When In_i migration in o-HfO2 [#29] (path: the lowest for long-range travel along one line, charge +1) is calculated with r²SCAN (remark: not checked against measurements), the diffusion barrier is 1.36 eV. We ran RPBE//r²SCAN+rVV10 on the reaction AsH3(g) → AsH2* + H* (dissociative adsorption) at facing atoms of two dimer rows (bare Si and bare Si) on 2×1 reconstruction of the clean Si(001) surface (in-plane supercell area 2.36 nm²) (remark: not checked against measurements) and found that its adsorption energy before reaction (negative if bound) is -0.43 eV. We ran LDA on r²SCAN+rVV10 geometries on a slab model of the tetragonal Hf0.5Zr0.5O2 (001) surface (P42/nmc, free-standing, 6 cation layers) (indices in the a, b, c = 3.6, 3.6, 5.2 Å setting, Hf/Zr alternating plane by plane, after adsorption of 1 NH3 per side per 26 Å² cell) (remark: not checked against measurements) and found that its energy of the uncleaved crystal above the bulk monoclinic phase (space group P21/c) is 84.5 meV per cation. When the aqueous reaction HF + Si(OH)(SiH3)2(OSiH3) → SiF(OH)(SiH3)(OSiH3) + SiH4 (undissociated molecules at 1 mol/L in pure water, no explicit solvent) is calculated with DLPNO-CCSD(T)/CBS//B3LYP-D4 plus ωB97M-V/SMD solvation (remark: checked against only a few measurements; the continuum hydrates HF too weakly), the reaction free energy at 25 °C is -158.3 kJ/mol. When the conversion of adsorbed Mo(CH3)Br3 and adsorbed hydrogen into adsorbed MoBr3 and adsorbed CH4 on Mo(110) is calculated with rev-vdW-DF2 (remark: this method missed its lab check; the path may rise further; only an estimate, as no saddle converged; a reactant or product has no intact minimum), the activation energy relative to the separately adsorbed reactants is 1.06 eV. We ran HSE06 (relaxed in HSE06) on oxygen interstitial (O_i) in amorphous InGaZnO4 (local structure when q = 0: peroxide unit, one O bound to Ga/In at 1.91/2.13 Å, the other to In/In at 2.19/2.33 Å, EC − EF = 0, energy referred to ½O2) (remark: a learned potential made the glass; not checked against measurements, and a related check on crystals missed; one site in one model) and found that its formation energy at charge 0 is 0.92 eV and its formation energy at charge -1 is 0.21 eV. When a hydrogen interstitial paired with the vacancy (H_i–Vac_C) in C [#227] (charge -1, spin 1, about C3v symmetry, nucleus: C with 4 C at 1.50 to 1.55 Å, 1.5 Å from the atom with the most spin, mean of 6 alike) is calculated with HSE06, the isotropic ¹³C hyperfine coupling constant is -6.55 MHz, the b(¹³C) (where A∥ = a + 2b) is 1.07 MHz, the spin density integrated over the atom's Voronoi cell is 0.004 electrons, the s-projected spin magnetization within the atom's PAW sphere is -0.002 electrons and the p-orbital spin population in the atom's PAW sphere is -0.007 electrons. When a nitrogen-on-oxygen substitution paired with a magnesium-on-silicon substitution (NO–MgSi) in quartz (SiO2) [#154] (charge +2, spin 1/2, about C1 symmetry, nucleus: N with 2 O at 1.31 to 1.47 Å, part of the defect and with the most spin) is calculated with r²SCAN on HSE06 geometries (remark: in a test radical the isotropic part was over 25% off the all-electron value), the ¹⁴N Fermi contact hyperfine constant is 63.2 MHz and the ¹⁴N anisotropic hyperfine constant b (A∥ = a + 2b) is 47.9 MHz. When CH2C(C)C(C)CH2O on the (0001) surface of ruthenium precovered with 11.8 oxygen atoms per nm² (slab cell with a surface area of 1.02 nm²) is calculated with RPBE//rev-vdW-DF2 (remark: the same calculation in rev-vdW-DF2 missed its lab check on clean surfaces), the formation energy relative to CH4(g), H2O(g) and H2(g) is 11.96 eV and the change in adsorption energy relative to the clean surface (positive = weaker binding) is 3.45 eV. We ran PBEsol on HSE06 geometries on interstitial P in zinc-blende GaP [F-43m] (charge 0, spin 1/2, about Cs symmetry) and found that its summed spin population Σρ(Ga) is 0.17 electrons and its summed spin population Σρ(P) is 0.83 electrons. When the splitting of SiClN(CH3)2* into N(CH3)2* and SiCl* on the C54-TiSi2(111) surface with silicon as the outermost layer is calculated with harmonic transition-state theory on r²SCAN+rVV10//rev-vdW-DF2 (remark: the same calculation in rev-vdW-DF2 missed its lab check on barriers; a lower minimum than the products' lies just after the saddle), the log10 of the site-normalized backward rate constant in s⁻¹ at unit coverages, 300 °C is 8.9. When the gas-phase reaction SiMe3(iPr) → SiMe3 + iPr is calculated with PBE0-D3(BJ), the R(Si-C_LG) in the reactant, LG = leaving group is 1.893 angstrom, the total Wiberg-Mayer bond index to the leaving ligand is 0.85, the inverse compliance constant of the breaking bond is 265 N/m, the Σq_Bader over the atoms of the leaving ligand, reactant state is -0.70 e and the vertical electronic dissociation energy (unrelaxed fragments) is 386 kJ/mol.